Calculated properties

Compound, Space group, Case, Functional, Remark, Result
an O vacancy with 2 Y in place of 2 Hf beside it near the interface of monoclinic HfO2(001) on amorphous SiO2, -, 0.7 Å into the monoclinic HfO2 from interface 1, HSE06, one site in one model; this method missed its lab check, isotropic Y-89 hyperfine coupling of the atom with the most spin (charge state -1) -157.3 MHz
amorphous oxide of In and Ga in the atomic ratio 2:1, -, "13 O atoms (those within 4 Å of the defect) at an O vacancy (charge +2; the missing O was bonded to 4 In; nearest metals In at 2.3 Å, In at 2.3 Å, In at 2.5 Å, In at 2.7 Å and Ga at 3.8 Å)", r²SCAN, "not checked against measurements; a learned potential made the glass; without the cell's charged background, about 0.2 eV higher per unit of positive charge", mean initial-state O 1s binding-energy shift (relative to the same atoms without the defect) 0.19 eV
ferroelectric orthorhombic hafnium dioxide, -, "pair made of an Al-on-Hf substitution and an O vacancy, charge 0, spin 1/2, on the O site with 4 Hf at a mean 2.18 Å, about C1 symmetry, nucleus: Hf with 6 O at 2.03 to 2.22 Å, 3.5 Å from the atom with the most spin", PBEsol on HSE06 geometries, the electron may be partly the host's own, net spin on the atom (in its Voronoi cell) 0.205 electrons
P_Ta substitutional defect in amorphous Ir45Ta55, -, mean over sites, r²SCAN, this method missed its lab check; a learned potential made the glass; only 1 site gave a value; sites were chosen for an easy hop of the host's atom, activation energy of the vacancy hop relative to Ta's own (barrier difference less binding) 0.52 eV
chd adsorbed on Al/Ru-terminated RuAl(110), -, "chd: 1,3-cyclohexadiene", RPBE//rev-vdW-DF2, the same calculation in rev-vdW-DF2 missed its lab check on binding energies, harmonic free energy of adsorption at 10 Pa (200 °C) 0.62 eV; harmonic free energy of adsorption at 10 Pa (300 °C) 0.90 eV; harmonic free energy of adsorption at 10 Pa (400 °C) 1.17 eV
gas-phase metathesis (C5H5)Ru(CO)₂(C₂H₅) + GeH4 → (C5H5)Ru(CO)₂H + GeH3CH2CH3, -, -, ωB97X-D3(BJ), -, Ru-H distance (new bond in the first product) 1.58 Å; Ru-H Mayer bond order (new bond in the first product) 0.82; Hirshfeld charge on the Ru in the first product 0.26 e; Ge-C distance (new bond in the second product) 1.95 Å; Ge-C Mayer bond order (new bond in the second product) 1.02; Hirshfeld charge on the Ge in the second product 0.27 e
sinoite (disilicon dinitride oxide), -, "Cr-on-Si substitution, charge +1, spin 1/2, about C1 symmetry, nucleus: Si with 1 O at 1.61 Å and 3 N at 1.71 to 1.77 Å, 3.02 Å from the atom with the most spin", r²SCAN on HSE06 geometries, -, net spin on the atom (in its Voronoi cell) 0.010 electrons
clean Ge(001)-2x1 with its in-plane lattice constant changed by −3.0%, -, "neutral Pb atom on Ge's site, 1.20 nm² cell", r²SCAN+rVV10, includes a rearrangement of the surface, mean length of the Pb atom's bonds to the host (in the second atomic layer) 2.75 Å; mean length of the Pb atom's bonds to the host (in the third atomic layer (under a dimer row)) 2.85 Å; mean length of the Pb atom's bonds to the host (in the fourth atomic layer (under a dimer row)) 2.63 Å
zinc-blende InP, F-43m, "Cd on In's site next to P on In's site, charge +1, Cs symmetry, local vibrational mode: the highest of 9 found about its light atoms", r²SCAN, further local modes may be missing, "share of the mode's kinetic energy (on the defect's P) 0.62; share of the mode's kinetic energy (on a P 2.23 Å from the defect's P) 0.24; share of the mode's kinetic energy (on a P 2.27 Å from the defect's P, the highest in share of 3 such) 0.04; share of the mode's kinetic energy (on a P 2.27 Å from the defect's P, the 2nd highest in share of 3 such) 0.03; share of the mode's kinetic energy (on a P 2.27 Å from the defect's P, the 3rd highest in share of 3 such) 0.03; angle of the motion from a ⟨111⟩ direction (for the defect's P) 9 degrees"
amorphous HfF4, -, "ligand transfer F* + Zn(CH3)2 → CH3* + ZnF(CH3), which hands CH3 to a top Hf atom (originally bonded to 6 F), 1.39 nm² cell", HSE06-D3(BJ)//r²SCAN+rVV10, r2SCAN+rVV10 missed its lab check on barriers; one site of one small amorphous model, "activation barrier (from the start of the path) 0.10 eV; transition-state energy (relative to the separated reactants) -0.45 eV; reverse barrier (from the adsorbed state) 0.18 eV; overall barrier (largest rise from any state to a later one, desorption included) 1.75 eV"
Ti substituting for Co at the Σ5 (310)[001] symmetric tilt grain boundary in fluorite CoSi2, -, "substituting for Co 0.2 Å from the boundary plane, one solute atom per 0.89 nm²", r²SCAN, "not checked against measurements; a lower, rearranged form isn't counted", "segregation energy from its most stable form, off the lattice sites beside an empty Co site, in bulk CoSi2 (negative if bound) -1.56 eV"
2H-molybdenum(IV) telluride, P6_3/mmc, Li-on-Mo substitution, HSE06, a charge may not be stable, lowest stable charge -3 e
HfZrO4, Pc, "Co on Hf's site, polar orthorhombic phase, Hf and Zr in alternate (001) planes, charge -3, spin 1, about C1 symmetry, nucleus: Hf with 8 O at 2.03 to 2.88 Å, 4.7 Å from the atom with the most spin", HSE06, -, net spin on the atom (in its Voronoi cell) 0.000 electrons
gaseous Cr(CO)4(PMe3), -, name: tetracarbonyl(trimethylphosphine)chromium, ωB97X-D3(BJ), -, shortest Cr-C distance (center to ligand) 1.824 Å; longest Cr-C distance (center to ligand) 1.893 Å; Cr-P distance 2.324 Å; smallest C-Cr-C angle 90 degrees; largest C-Cr-C angle 179 degrees; smallest C-Cr-P angle 90 degrees
zinc-blende gallium(III) arsenide, F-43m, "Co-on-Ga substitution, charge -1, spin 3/2, about Td symmetry, nucleus: Co with 4 As at 2.42 Å, part of the defect and with the most spin", PBEsol on HSE06 geometries, -, net spin on the atom (in its Voronoi cell) 2.104 electrons
aqueous reaction of NH3 with Si(OH)3–NH2 (a molecular model of silicon nitride) to cleave the Si–N linkage, -, "3 further explicit waters, etchant at 1 mol/L, associative path", ωB97M-V/C-PCM//B3LYP-D4, this method missed its lab check; the change with temperature is unreliable; ωB97M-V's Si-N barriers are far below those from measured etch rates, "log10 of the Eyring rate per bond in s⁻¹ (80 °C, 1 mol/L of etchant) 2.5"
the reaction Al(CH3CH(CH2)CH3)I2* → Al(CH3CH(CH2)CH3)I* + I* on Al/Cu-terminated θ-CuAl2(101), -, -, RPBE//rev-vdW-DF2, this method puts whole depositions too far uphill, reaction energy (each species adsorbed separately) -0.15 eV
TiSi2, Cmcm, "In migration by the vacancy mechanism, on Si's site, paired with a vacancy of Si, axes a < c < b, rich limits set by the pure elements or spontaneous vacancies, ignoring other compounds", optB86b-vdW on r²SCAN geometries, the same calculation in r2SCAN missed its lab check; diffusion in real samples may be far faster, activation energy of diffusion with equilibrium vacancies (Ti-rich) 0.53 eV; activation energy of diffusion with equilibrium vacancies (Si-rich) 1.38 eV
orthorhombic (Pca2_1) Hf0.5Zr0.5O2(001) ferroelectric capacitor with O-terminated RuO2(100) electrodes at zero bias, -, "8 cation planes thick, ordered alloy, rutile RuO2 strained to fit the film, abrupt single-domain model, polarization counted from cubic fluorite, with 1 O removed for each outermost cation at its top interface", r²SCAN+rVV10, "not checked against measurements; an electrode reconstructed; sensitive to spin; such voltages were far off in lab checks, mostly with the wrong sign", "built-in voltage (top electron barrier minus bottom, at zero displacement field) -0.48 V"
amorphous oxide of In and Ga in the atomic ratio 1:2, -, "Ga atom (bonded to 4 O at 1.86 to 1.94 Å), defect-free, quenched sample 6", LAK on r²SCAN geometries, such values missed their lab check; a learned potential made the glass, quadrupole coupling C_Q of ⁷¹Ga 15.5 MHz
Al vacancy close to the SiO2/Al0.25Ga0.75N interface for the two polar orientations of Al0.25Ga0.75N, -, "3.9 Å into the Al0.25Ga0.75N from interface 2, the N face, (000-1), of Al0.25Ga0.75N against SiO2, at a site bonded to 4 N, Fermi level at the VBM of Al0.25Ga0.75N, against fcc Al", HISS, one site in one model; a broken-symmetry spin state; a hybrid's energy for a metal is a doubtful reference; not checked against measurements, formation energy (charge +1) 8.49 eV
amorphous In-Ga-Zn-O (In:Ga:Zn = 1:1:2), -, "O atom (bonded to 1 In, 1 Ga and 2 Zn; 2.87 Å from the defect) at an O vacancy (charge 0; the missing O was bonded to 2 In and 2 Zn; nearest metals Zn at 1.6 Å, In at 1.9 Å, In at 2.4 Å, Zn at 2.6 Å and Ga at 3.3 Å)", r²SCAN, such values missed their lab check; a learned potential made the glass, quadrupole coupling C_Q of ¹⁷O -1.80 MHz; field-gradient asymmetry η 0.48
gas-phase abstraction pathway from HfF4 + SiCl3 to HfF3 + SiCl3F, -, -, CCSD(T)//ωB97X-D3(BJ), the same calculation in ωB97M-V missed its lab check on transition metals' reaction enthalpies; strong spin-orbit coupling is left out, reaction enthalpy at 298 K 17.0 kJ/mol
"hydroxylated monoclinic ZrO2(001), with 7.5 bridging OH per nm², after replacing 0.9 OH per nm² by Br", -, 1.07 nm² cell, RPBE//r²SCAN+rVV10, -, shift of the vacuum level from the unmodified surface (against the potential deep in the slab) 0.39 eV